Ti-site co-substituted SrTiO₃ perovskite (1 Al + 1 Nb, 4-f.u. cell), lowest arrangement found, stress-free, space group P4/m | r²SCAN+rVV10 (remark: not checked against measurements) | average length of the bonds to strontium: 2.702 Å | minimum Sr bond distance d_min: 2.630 Å | CN_eff(Sr): 10.9 | maximum Sr displacement from the ideal position: 0.15 Å | average length of the bonds to niobium: 1.978 Å | minimum Nb bond distance d_min: 1.977 Å
layered perovskite Sr₂TiO₄ (Ruddlesden-Popper type) with Ba occupying 1 of the Sr sites in every 4 formula units, stress-free, space group P4mm | r²SCAN+rVV10 (remark: not checked against measurements) | average length of the bonds to strontium: 2.672 Å | minimum Sr bond distance d_min: 2.461 Å | CN_eff(Sr): 8.7 | maximum Sr displacement from the ideal position: 0.05 Å | average length of the bonds to barium: 2.722 Å | minimum Ba bond distance d_min: 2.541 Å
perovskite SrTiO3 with 4 Zr for Ti in 8 formula units, one quasi-random cell, stress-free, space group Cc | r²SCAN+rVV10 (remark: not checked against measurements) | average length of the bonds to strontium: 2.720 Å | minimum Sr bond distance d_min: 2.466 Å | CN_eff(Sr): 9.6 | maximum Sr displacement from the ideal position: 0.16 Å | average length of the bonds to titanium: 1.951 Å | minimum Ti bond distance d_min: 1.847 Å
a (111) superlattice of rock-salt SrO and BaO, 1 and 1 cation planes in turn, stress-free, space group R-3m | r²SCAN+rVV10 (remark: not checked against measurements) | average length of the bonds to strontium: 2.610 Å | minimum Sr bond distance d_min: 2.610 Å | CN_eff(Sr): 6 | maximum Sr displacement from the ideal position: 0.00 Å | average length of the bonds to barium: 2.724 Å | minimum Ba bond distance d_min: 2.724 Å
Sn-doped SrTiO₃ perovskite (7 Sn replacing Ti per 8 f.u.), one quasi-random cell, stress-free, space group P-1 | r²SCAN+rVV10 (remark: not checked against measurements) | average length of the bonds to strontium: 2.689 Å | minimum Sr bond distance d_min: 2.495 Å | CN_eff(Sr): 8.8 | maximum Sr displacement from the ideal position: 0.16 Å | average length of the bonds to tin: 2.052 Å | minimum Sn bond distance d_min: 2.039 Å
Zr-doped SrTiO₃ perovskite (1 Zr replacing Ti per 4 f.u.), (001) film clamped to the lattice of LaNiO3, space group P4 | r²SCAN+rVV10 (remark: not checked against measurements; for one orientation of the dopants) | average length of the bonds to strontium: 2.674 Å | minimum Sr bond distance d_min: 2.515 Å | CN_eff(Sr): 10.0 | maximum Sr displacement from the ideal position: 0.14 Å | average length of the bonds to zirconium: 2.054 Å | minimum Zr bond distance d_min: 2.030 Å
SrTiO₃ (perovskite, 8 f.u. cell, 4 La in place of Sr, 4 Ga in place of Ti), one quasi-random cell, stress-free, space group P1 | r²SCAN+rVV10 (remark: not checked against measurements) | average length of the bonds to strontium: 2.712 Å | minimum Sr bond distance d_min: 2.518 Å | CN_eff(Sr): 10.4 | maximum Sr displacement from the ideal position: 0.10 Å | average length of the bonds to lanthanum: 2.643 Å | minimum La bond distance d_min: 2.423 Å
RP-structured Sr₃Ti₂O₇, (001) film at +2% biaxial strain, space group Fmm2 | r²SCAN+rVV10 (remark: not checked against measurements; functionals give different space groups) | average length of the bonds to strontium: 2.701 Å | minimum Sr bond distance d_min: 2.457 Å | CN_eff(Sr): 9.5 | maximum Sr displacement from the ideal position: 0.09 Å | average length of the bonds to titanium: 1.960 Å | minimum Ti bond distance d_min: 1.912 Å
SrTiO₃ perovskite (1 Mg_Ti + 1 O vacancy per 8 f.u.), lowest arrangement found, stress-free, space group P1 | r²SCAN+rVV10 (remark: not checked against measurements; its symmetry isn't settled) | average length of the bonds to strontium: 2.743 Å | minimum Sr bond distance d_min: 2.625 Å | CN_eff(Sr): 11.2 | maximum Sr displacement from the ideal position: 0.09 Å | average length of the bonds to titanium: 1.940 Å | minimum Ti bond distance d_min: 1.745 Å
Ca-doped SrHfO₃ perovskite (4 Ca replacing Sr per 8 f.u.), one quasi-random cell, stress-free, space group Pm | r²SCAN+rVV10 (remark: not checked against measurements) | average length of the bonds to strontium: 2.608 Å | minimum Sr bond distance d_min: 2.453 Å | CN_eff(Sr): 7.5 | maximum Sr displacement from the ideal position: 0.23 Å | average length of the bonds to calcium: 2.498 Å | minimum Ca bond distance d_min: 2.341 Å
a (111) superlattice of perovskite SrTiO3 and LaScO3, 3 and 1 cation planes in turn, stress-free, space group P1 | r²SCAN+rVV10 (remark: not checked against measurements; its symmetry isn't settled) | average length of the bonds to strontium: 2.721 Å | minimum Sr bond distance d_min: 2.504 Å | CN_eff(Sr): 10.4 | maximum Sr displacement from the ideal position: 0.10 Å | average length of the bonds to lanthanum: 2.611 Å | minimum La bond distance d_min: 2.419 Å
SrTiO₃ (perovskite, 8 f.u. cell, 3 La in place of Sr, 3 Al in place of Ti), one quasi-random cell, stress-free, space group P1 | r²SCAN+rVV10 (remark: not checked against measurements) | average length of the bonds to strontium: 2.704 Å | minimum Sr bond distance d_min: 2.573 Å | CN_eff(Sr): 11.1 | maximum Sr displacement from the ideal position: 0.13 Å | average length of the bonds to lanthanum: 2.647 Å | minimum La bond distance d_min: 2.515 Å